| Crystal | Case | Theory | Remark | Energy of the transition state less that on the clean surface, both relative to the gas [eV] |
|---|---|---|---|---|
| reaction HCOOH* → CHOH* + O* on Ru(10$\bar{1}$5) precovered with 0.6 p-cymene per nm² | 1.69 nm² cell, cymene: p-cymene | RPBE//rev-vdW-DF2 | the barrier may be far too high, as the path may not begin at the reactant's lowest pose; the search may have missed a lower arrangement of the layer; the clean surface was searched harder than the layer; the clean surface's value is doubtful; the clean surface's cell may differ in width | 0.05 |
| reaction Rh(EtCp)(cod)* → Rh(cyclo[CCH2CH2CHCHCH2CH2CH])(EtCp)* + H* on Rh(211) precovered with 1.1 (EtCp) per nm² | 1.78 nm² cell, cod: 1,5-cyclooctadiene | optB88-vdW//rev-vdW-DF2 | the same calculation in rev-vdW-DF2 missed its lab check on clean surfaces' barriers; DFT didn't follow the whole path; it binds differently on the clean surface | 0.42 |
| the reaction Ir(MeCp)(chd)* → Ir(cyclo[CH2CHCHCHCHCH])(MeCp)* + H* on Ir(211) precovered with 5.5 H per nm² | 1.82 nm² cell, chd: 1,3-cyclohexadiene | rev-vdW-DF2 | this method missed its lab check on clean surfaces' barriers; the clean surface's value is doubtful; it binds differently on the clean surface | 0.88 |
| reaction MoCp2Cl2* → MoCpCl2* + (Cp)* on Mo(110) precovered with 9.1 NH per nm² | lateral cell area: 1.75 nm² | rev-vdW-DF2 | this method missed its lab check on clean surfaces' barriers; the layer has a lower arrangement that the search missed; the layer rearranges into a higher form than its reference, and a lower one may exist; the clean surface's value is doubtful; the clean surface was searched harder than the layer; only an estimate, as no saddle converged; it binds differently on the clean surface | 2.37 |
| the reaction Si3H8* → SiH3SiH2* + SiH3* on Si-terminated TaSi2(10-12) precovered with 7.9 Br per nm² | 1.53 nm² cell | r2SCAN+rVV10//rev-vdW-DF2 | the same calculation in rev-vdW-DF2 missed its lab check on clean surfaces' barriers; the layer has a lower arrangement that the search missed; the surface itself rearranges; the layer rearranges into a higher form than its reference, and a lower one may exist; may include a further rebuilding of the surface; only an estimate, as no saddle converged; it binds differently on the clean surface; the clean surface's value is doubtful | 3.78 |
| reaction Ni(dmap)2* → Ni(dmap)* + dmap* on Ni/Si-terminated NiSi(111) precovered with 2.6 N(CH3)2 per nm² | 1.54 nm² cell, dmap: 1-dimethylamino-2-propoxide | RPBE//rev-vdW-DF2 | the layer rearranges into a higher form than its reference, and a lower one may exist; the clean surface was searched harder than the layer | 3.14 |
| reaction SiCl* + H* → HCl* + Si* on Si-terminated tetragonal WSi2(112) precovered with 14.5 O per nm² | lateral cell area: 1.24 nm² | r2SCAN+rVV10//rev-vdW-DF2 | the same calculation in rev-vdW-DF2 missed its lab check on clean surfaces' barriers; the layer has a lower arrangement that the search missed; the barrier may be too high, as the path starts above the reactants' lowest state; the surface itself rearranges; the layer rearranges into a higher form than its reference, and a lower one may exist; may include a further rebuilding of the surface; the clean surface was searched harder than the layer | 1.64 |
| the reaction Ni(CO)4* → Ni(CO)3* + CO* on Al/Ni-terminated NiAl(110) precovered with 5.3 CH3 per nm² | 0.94 nm² cell | r2SCAN+rVV10//rev-vdW-DF2 | the same calculation in rev-vdW-DF2 missed its lab check on clean surfaces' barriers; the clean surface was searched harder than the layer; the clean surface's value is doubtful | 0.29 |